Simulation summary

| compound | functional | remark | result |
|---|---|---|---|
| dissociation of SiCl2I2* into SiClI2* and Cl* on Si-terminated hexagonal MoSi2(10-11) | rev-vdW-DF2 | an earlier saddle may be higher | Cl-Si separation at the saddle point for the dissociating bond 3.07 Å; rigid-slab imaginary frequency at the first-order saddle point, given as a positive number 46 1/cm; net charge on the adsorbate at the saddle point (Bader partitioning) -0.94 e; zero-point energy correction to the forward activation energy -0.05 eV |
| SiClI3* → SiI3* + Cl* on the Si-terminated CoSi2(111) surface | rev-vdW-DF2 | - | Cl-Si separation at the saddle point for the dissociating bond 2.57 Å; rigid-slab imaginary frequency at the first-order saddle point, given as a positive number 101 1/cm; net charge on the adsorbate at the saddle point (Bader partitioning) -0.55 e; zero-point energy correction to the forward activation energy -0.04 eV |
| surface reaction SiClI2* → SiI2* + Cl* on the Ni-terminated δ-Ni2Si(100) surface (axes b < a < c) | rev-vdW-DF2 | the barrier may be far too high, as the path may not begin at the reactant's lowest pose | Cl-Si separation at the saddle point for the dissociating bond 2.88 Å; rigid-slab imaginary frequency at the first-order saddle point, given as a positive number 75 1/cm; net charge on the adsorbate at the saddle point (Bader partitioning) -0.16 e; zero-point energy correction to the forward activation energy -0.01 eV |
| dissociation of adsorbed SiHCl3 into SiHCl2* and Cl* on Si-terminated C54 TiSi2(111) | rev-vdW-DF2 | a lower path, on which other bonds change too, may exist | Cl-Si separation at the saddle point for the dissociating bond 2.25 Å; rigid-slab imaginary frequency at the first-order saddle point, given as a positive number 66 1/cm; net charge on the adsorbate at the saddle point (Bader partitioning) -0.39 e; zero-point energy correction to the forward activation energy -0.04 eV |
| the reaction cyclo[CH(SiCl)CHCHCHCH]* → cyclo[CH(Si)CHCHCHCH]* + Cl* on Si-terminated NbSi2(10-12) | rev-vdW-DF2 | the barrier may be too low, as DFT didn't follow the whole path | Cl-Si separation at the saddle point for the dissociating bond 2.59 Å; rigid-slab imaginary frequency at the first-order saddle point, given as a positive number 17 1/cm; net charge on the adsorbate at the saddle point (Bader partitioning) -1.72 e; zero-point energy correction to the forward activation energy -0.02 eV |
| reaction cyclo[CH(SiCl2)CHCHCHCH]* → cyclo[CH(SiCl)CHCHCHCH]* + Cl* on Ni/Si-terminated NiSi(010) (axes b < a < c) | rev-vdW-DF2 | the saddle has no imaginary mode on a rigid slab | Cl-Si separation at the saddle point for the dissociating bond 2.64 Å; net charge on the adsorbate at the saddle point (Bader partitioning) -1.59 e; zero-point energy correction to the forward activation energy -0.02 eV |
| SiHCl2* → SiHCl* + Cl* on the Si-terminated NiSi2(111) surface | rev-vdW-DF2 | - | Cl-Si separation at the saddle point for the dissociating bond 2.28 Å; rigid-slab imaginary frequency at the first-order saddle point, given as a positive number 78 1/cm; net charge on the adsorbate at the saddle point (Bader partitioning) -0.15 e; zero-point energy correction to the forward activation energy -0.02 eV |
| SiCl2* → SiCl* + Cl* on the Si-terminated Mo3Si(110) surface | rev-vdW-DF2 | - | Cl-Si separation at the saddle point for the dissociating bond 2.25 Å; rigid-slab imaginary frequency at the first-order saddle point, given as a positive number 22 1/cm; net charge on the adsorbate at the saddle point (Bader partitioning) -0.45 e; zero-point energy correction to the forward activation energy -0.01 eV |
| bond scission of adsorbed SiCl3 that gives SiCl2* and Cl* on molybdenum (321) | rev-vdW-DF2 | a reactant or product has no intact minimum; further bonds break past the saddle | Cl-Si separation at the saddle point for the dissociating bond 2.70 Å; rigid-slab imaginary frequency at the first-order saddle point, given as a positive number 115 1/cm; net charge on the adsorbate at the saddle point (Bader partitioning) -0.84 e; zero-point energy correction to the forward activation energy -0.01 eV |
| the reaction SiCl3* → SiCl2* + Cl* on Co/Si-terminated CoSi(100) | rev-vdW-DF2 | - | Cl-Si separation at the saddle point for the dissociating bond 2.69 Å; rigid-slab imaginary frequency at the first-order saddle point, given as a positive number 86 1/cm; net charge on the adsorbate at the saddle point (Bader partitioning) -0.39 e; zero-point energy correction to the forward activation energy -0.01 eV |
| the reaction SiHCl3* → SiHCl2* + Cl* on Ru/Si-terminated CsCl-type RuSi(110) | rev-vdW-DF2 | it probably has a faster way to split; DFT didn't follow the whole path | Cl-Si separation at the saddle point for the dissociating bond 2.15 Å; rigid-slab imaginary frequency at the first-order saddle point, given as a positive number 152 1/cm; net charge on the adsorbate at the saddle point (Bader partitioning) -0.17 e; zero-point energy correction to the forward activation energy -0.02 eV |
| bond scission of adsorbed SiCl4 that gives SiCl3* and Cl* on cobalt (0001) | rev-vdW-DF2 | DFT didn't follow the whole path | Cl-Si separation at the saddle point for the dissociating bond 2.11 Å; rigid-slab imaginary frequency at the first-order saddle point, given as a positive number 118 1/cm; net charge on the adsorbate at the saddle point (Bader partitioning) -0.25 e; zero-point energy correction to the forward activation energy -0.03 eV |
| SiClI(ads) → SiI(ads) + Cl(ads) on Si-terminated RhSi(011) (MnP type, axes b < a < c) | rev-vdW-DF2 | - | Cl-Si separation at the saddle point for the dissociating bond 3.49 Å; rigid-slab imaginary frequency at the first-order saddle point, given as a positive number 104 1/cm; net charge on the adsorbate at the saddle point (Bader partitioning) -0.09 e; zero-point energy correction to the forward activation energy -0.01 eV |
| bond scission of adsorbed SiHCl2 that gives SiHCl* and Cl* on rhodium (111) | rev-vdW-DF2 | - | Cl-Si separation at the saddle point for the dissociating bond 2.35 Å; rigid-slab imaginary frequency at the first-order saddle point, given as a positive number 43 1/cm; net charge on the adsorbate at the saddle point (Bader partitioning) 0.20 e; zero-point energy correction to the forward activation energy -0.01 eV |
| the reaction cyclo[CH(SiCl)CHCHCHCH]* → cyclo[CH(Si)CHCHCHCH]* + Cl* on Si-terminated IrSi(011) (axes b < a < c) | rev-vdW-DF2 | the saddle is mainly another motion than the bond's breaking | Cl-Si separation at the saddle point for the dissociating bond 2.30 Å; rigid-slab imaginary frequency at the first-order saddle point, given as a positive number 30 1/cm; net charge on the adsorbate at the saddle point (Bader partitioning) 0.12 e; zero-point energy correction to the forward activation energy -0.05 eV |
| SiClI2* → SiI2* + Cl* on the Si-terminated TaSi2(10-12) surface | rev-vdW-DF2 | - | Cl-Si separation at the saddle point for the dissociating bond 2.75 Å; rigid-slab imaginary frequency at the first-order saddle point, given as a positive number 100 1/cm; net charge on the adsorbate at the saddle point (Bader partitioning) -0.76 e; zero-point energy correction to the forward activation energy -0.02 eV |
| SiClI_ads → SiI_ads + Cl_ads on silicon-terminated tetragonal WSi2(112) | rev-vdW-DF2 | - | Cl-Si separation at the saddle point for the dissociating bond 2.29 Å; rigid-slab imaginary frequency at the first-order saddle point, given as a positive number 71 1/cm; net charge on the adsorbate at the saddle point (Bader partitioning) -0.35 e; zero-point energy correction to the forward activation energy -0.02 eV |